First-principles data

gallium arsenide (GaAs) (F-43m), Bi on As's site at the As core of the 30° Shockley partial, Burgers vector 1/6⟨112⟩, line along ⟨110⟩, glide plane (111), core structure: glide set, with its core atoms paired along the line, one defect per 16.0 Å of line by HSE06 on r2SCAN geometries (remark: the same calculation in r2SCAN missed its lab check in Si) => defect–dislocation binding energy at EF = EV + 0.12 eV, positive for attraction 0.36 eV, defect–dislocation binding energy at EF = EV + 0.93 eV, positive for attraction 0.47 eV